r2SCAN gives HfLi$_3$CuZn [R3m] an average DOS within approximately ±0.2 eV of the Fermi level of 0.207 states/eV per atom.